Within r²SCAN, tetragonal La₂MnRh₃Sn₄ (No. 115) is found to have a heat of formation of -0.72 eV/atom. Within r²SCAN, orthorhombic Ca₂Ta₂O₇ (No. 36) is found to have a heat of formation of -3.31 eV/atom. Within r²SCAN+rVV10, Fr2SbBr6 (Fm-3m) is found to have a heat of formation of -1.30 eV/atom. tetragonal CoPdSi (No. 129) was studied in r²SCAN, where its heat of formation equals -0.45 eV/atom. Within r²SCAN, ZrCoZn3 (P21/m) is found to have a heat of formation of -0.17 eV/atom. Within r²SCAN, monoclinic Rb₃NaMg₂Pb₂ (No. 6) is found to have a heat of formation of -0.19 eV/atom. Within r²SCAN+rVV10, triclinic C₁₇H₁₃CoN₂Se₂ (No. 2) is found to have a heat of formation of 0.07 eV/atom. Within r²SCAN, tetragonal Ti₈FeNi₃ (No. 123) is found to have a heat of formation of -0.23 eV/atom. Within r²SCAN, PdCu6Au5 (Immm) is found to have a heat of formation of -0.09 eV/atom. Within r²SCAN, orthorhombic V₅Rh₆Ga (No. 71) is found to have a heat of formation of -0.50 eV/atom. Within r²SCAN+rVV10, orthorhombic Ba₂As₂Se₅ (No. 46) is found to have a heat of formation of -1.10 eV/atom. Within r²SCAN, rhombohedral CaYS₂ (No. 166) is found to have a heat of formation of -2.35 eV/atom. monoclinic RaSiO₂(OH)₂ (No. 14) was studied in r²SCAN, where its heat of formation equals -2.37 eV/atom. Within r²SCAN+rVV10, orthorhombic Ba₂NiZrS₅ (No. 36) is found to have a heat of formation of -1.81 eV/atom. Within r²SCAN, hexagonal Zr₆Sb₂P (No. 189) is found to have a heat of formation of -0.91 eV/atom. Within r²SCAN+rVV10, monoclinic RbNaYCl₅ (No. 15) is found to have a heat of formation of -2.45 eV/atom.